| formula | space group | case | theory | remark | result |
|---|---|---|---|---|---|
| In3GaP3Sb | Cm | -3% uniaxial strain along [010] | PET-OMAD-S (machine-learned potential) | - | elastic strain energy 4.795 meV atom⁻¹; uniaxial tensile stress (negative in compression) -1.983 GPa |
| In4BAs3Sb2 | Cm | +2% biaxial strain in the (001) plane | GGA-PBEsol | - | elastic strain energy 6.226 meV atom⁻¹; mean biaxial stress (tension positive) 1.848 GPa |
| ε1-Cu3Ge | Pmmn | +2.4% uniaxial strain along [010] | MACE-MPA-0 (machine-learned potential) | - | elastic strain energy 2.172 meV atom⁻¹; uniaxial tensile stress (negative in compression) 2.126 GPa |
| Sn5SSe3Te | I4mm | uniaxial strain ∥ [001]: +2%, transverse dimensions constant | GGA-PBEsol | - | elastic strain energy 2.505 meV atom⁻¹; uniaxial tensile stress (negative in compression) 1.437 GPa |
| YLaO3 | Imma | under biaxial strain of -2% in the (100) plane | PET-OMat-S (machine-learned potential) | - | elastic strain energy 10.33 meV atom⁻¹; mean biaxial stress (tension positive) -5.388 GPa |
| Pd7Fe | Fm-3m | under biaxial strain of +0.75% in the (110) plane | SevenNet-0 (machine-learned potential) | - | elastic strain energy 1.243 meV atom⁻¹; mean biaxial stress (tension positive) 1.746 GPa |
| CaSiP2O8 | C2/c | uniaxial strain ∥ [001]: -3.6%, transverse dimensions constant | GGA-PBEsol | - | elastic strain energy 8.280 meV atom⁻¹; uniaxial tensile stress (negative in compression) -6.445 GPa |
| bcc Nb | - | ε_biax = +1.6% in the (110) plane, all other strains zero | ADP (force field) | - | elastic strain energy 8.836 meV atom⁻¹; mean biaxial stress (tension positive) 4.544 GPa |
| Mo8Cr | I4/mmm | +1% biaxial strain in the (001) plane | PET-OMAD-S (machine-learned potential) | - | elastic strain energy 4.116 meV atom⁻¹; mean biaxial stress (tension positive) 4.386 GPa |
| Fe2TeSeS2 | Pm | under biaxial strain of +3% in the (100) plane | GGA-PBEsol | - | elastic strain energy 22.32 meV atom⁻¹; mean biaxial stress (tension positive) 7.464 GPa |
| HgCuAgGeS4 | I-4 | ε_[100] = -3%, uniaxial | GGA-PBEsol | - | elastic strain energy 2.272 meV atom⁻¹; uniaxial tensile stress (negative in compression) -1.102 GPa |
| TiTa | P4/nmm | ε_biax = +3% in the (100) plane, all other strains zero | EAM (force field) | - | elastic strain energy 28.05 meV atom⁻¹; mean biaxial stress (tension positive) 7.886 GPa |
| AuCs3Ge4 | Pmmn | under biaxial strain of +1.2% in the (001) plane | MACE-MPA-0+D3(BJ) (machine-learned potential) | - | elastic strain energy 1.205 meV atom⁻¹; mean biaxial stress (tension positive) 0.434 GPa |
| Lu6O3N2 | C2/m | under biaxial strain of -1.5% in the (100) plane | PET-MAD-S 1.6 (machine-learned potential) | - | elastic strain energy 6.177 meV atom⁻¹; mean biaxial stress (tension positive) -4.650 GPa |
| ZnCN2 | R-3m | ε_[1-100] = -1%, uniaxial | vdW-DF2 | - | elastic strain energy 0.348 meV atom⁻¹; uniaxial tensile stress (negative in compression) -0.947 GPa |
| Al4Ga3N3As4 | Imm2 | shear strain of +2.25% between the [010] and [001] directions | MACE-MPA-0 (machine-learned potential) | doubtful: it relaxed to a cell whose proportions differ from the given one's by over 8% | elastic strain energy 1.145 meV atom⁻¹; σ_shear 0.947 GPa |
| PbPt6Ta | Amm2 | under biaxial strain of -1% in the (100) plane | PET-MAD-S 1.6 (machine-learned potential) | - | elastic strain energy 2.583 meV atom⁻¹; mean biaxial stress (tension positive) -2.530 GPa |
| C18H12Br4 | P-1 | under biaxial strain of +2.4% in the (001) plane | PET-OMAD-S+D3(BJ) (machine-learned potential) | - | elastic strain energy 0.756 meV atom⁻¹; mean biaxial stress (tension positive) 0.380 GPa |
| Fe2CoNi | P4/mmm | -4.5% biaxial strain in the (110) plane | GGA-PBEsol | doubtful | elastic strain energy 68.88 meV atom⁻¹ |
| 413 MAX phase AlTi4N3 | - | under biaxial strain of +2.4% in the (0001) plane | MACE-MPA-0 (machine-learned potential) | - | elastic strain energy 15.21 meV atom⁻¹; mean biaxial stress (tension positive) 8.677 GPa |
| Rh8Mo | I4/mmm | ε_biax = -3% in the (001) plane, all other strains zero | PET-OMAD-S (machine-learned potential) | - | elastic strain energy 53.55 meV atom⁻¹; mean biaxial stress (tension positive) -23.25 GPa |
| Ni4Pt4Fe | I4/mmm | ε_[100] = -2.4%, uniaxial | EAM (force field) | - | elastic strain energy 4.215 meV atom⁻¹; uniaxial tensile stress (negative in compression) -4.763 GPa |
| TlNO2 | P3121 | ε_biax = +2.4% in the (0001) plane, all other strains zero | SG4 | - | elastic strain energy 1.637 meV atom⁻¹; mean biaxial stress (tension positive) 1.060 GPa |
| RuO4 | C2/c | -2% biaxial strain in the (100) plane | PET-OMAD-S+D3(BJ) (machine-learned potential) | - | elastic strain energy 0.910 meV atom⁻¹; mean biaxial stress (tension positive) -0.491 GPa |